Simulation summary

## EuRh2Si (space group P63/mmc, No. 194)
PBE+U results
formation energy: -0.76 eV/atom